* CH₃CCH₃ on the (101) face of Al/Cu-terminated θ-CuAl₂: optB88-vdW//rev-vdW-DF2 (remark: the same calculation in rev-vdW-DF2 missed its lab check) E_f (vs. CH₄(g), H₂(g)) 2.35 eV